DFT results

Calculations on a free-standing 2D crystal of WMo₃Se₄Te₄ (Cm) (number of layers: 1) with HSE06+D3 yield a mean distance to the nearest neighbour of 2.578 Å, a height between the outermost atoms of 3.464 Å, a lattice constant a of 3.379 Å and a lattice constant b of 11.71 Å.
With r2SCAN+rVV10, we obtain for Sc₄CoZnGa₂ (R3̄m) a density of states within about 0.4 eV of the Fermi level of 0.446 states/eV per atom, a spin polarisation near the Fermi level of 1.69 % and a largest spin moment on one atom of 1.664 μB.
Calculations on the (110) face of Li₄UO₅ (I4/m) (film thickness 4.7 Å) with sX-LDA yield an electron affinity of 2.76 eV.
With DFT (r2SCAN), we obtain for the Pb_Pt defect in Pt₂Si₃ (P6₃/mmc) (25% Pb-doped) a lattice constant a of 3.871 Å, a lattice constant c of 14.18 Å, a mean distance from the doped site to its 8 nearest neighbours of 3.260 Å and a change in volume per atom of 15.71 %.
Calculations on Hf4RhPd (Cmmm) with r2SCAN+SOC (remark: doubtful: it includes the strain energy of another functional's geometry) yield an energy of formation of -0.58 eV per atom.
Calculations on Fe₂IrZn (Cmmm) with DFT (r2SCAN) (remark: doubtful: it relaxed to a cell whose proportions differ from the given one's by over 8%) yield a density of states within about 0.4 eV of the Fermi level of 0.552 states/eV per atom, a spin polarisation near the Fermi level of -30.91 % and a largest spin moment on one atom of 3.096 μB.
Calculations on AcCuF₆ (R3̄m) with DFT (r2SCAN) (remark: doubtful) yield a hole mass (harmonic mean over directions) of 1.559 m_e.
With DFT (LDA), we obtain for Ti₂PdSi₂ (P4/mbm) a density of states within about 0.4 eV of the Fermi level of 0.583 states/eV per atom.
With hybrid DFT (HSE06), we obtain for the (001) face of Hf₂CoN₂ (I4/mmm) (film thickness 17.4 Å) a density of states within about 0.2 eV of the Fermi level of 0.217 states/eV per atom.
Calculations on CaRhBi (Pnma) with hybrid DFT (HSE06) yield a density of states within about 0.4 eV of the Fermi level of 0.453 states/eV per atom.
Calculations on the (001) face of WHg₂TlF₆ (Immm) (film thickness 9.7 Å) with hybrid DFT (HSE06) yield a density of states within about 0.2 eV of the Fermi level of 0.542 states/eV per atom.
With DFT-PBEsol, we obtain for the (100) surface of Sn2Ge3SeTe4 (Imm2) (6.3 Å film) (remark: doubtful) a work function of 4.66 eV.
Calculations on the Mo_Al⁰ defect (next to 8 Al and 4 Mo) in Mo₄NiCuAl₁₀ (Pmmm) (32 atoms/cell) with DFT (r2SCAN) yield a mean outward shift of the defect site's first shell of neighbours of 0.011 Å and a largest shift of a host atom of 0.046 Å.
With DFT-PBEsol, we obtain for Pt₄Zn₃Au (Fmm2) an energy of formation of -0.31 eV per atom.
With hybrid DFT (HSE06), we obtain for the Li_Hg defect in MgHgSe₂ (P2₁/m) (25% Li-doped) a computed widest gap near the Fermi level of 0.980 eV and a computed gap between filled and empty levels of 0.000 eV.
Calculations on Ag₂Cu₇ (I4/mmm) with MEAM (force field) (remark: doubtful: it relaxed to a cell whose proportions differ from the given one's by over 8%) yield a bulk modulus of 135 GPa.